formula	symmetry	functional	in-plane effective electron mass m*e,∥ [m_e]	electron density-of-states effective mass [m_e]	conduction-band effective DOS at 300 K [cm^-3]	energy separation to the next conduction band [eV]	hole effective mass [m_e]	in-plane hole effective mass [m_e]
monoclinic GeAs	C2/m	r2SCAN+rVV10	0.13	0.17	1.8e+18	0.14	0.35	0.51
PbSnAt4	P2/m	r2SCAN+rVV10	0.18	0.24	2.9e+18	0.94	0.68	0.90
I₄InLiO₁₂	P-1	r2SCAN+rVV10	1.2	1.9	6.5e+19	0.41	5.2	4.5
Br₆CdGe₂	C2/m	r2SCAN+rVV10	0.35	0.63	1.3e+19	0.21	1.5	1.6